First-principles data

Task: estimate the PBE+D3(BJ) result for 3R-MoSSe.
Answer: average electron effective mass 0.59 m_e